{"compound": "HoB2", "space_group": "P6/mmm", "method": "AM05", "a [Å]": 3.255, "cell length c [Å]": 3.790, "expt.": "a = 3.281 Å (AlB2 type)"}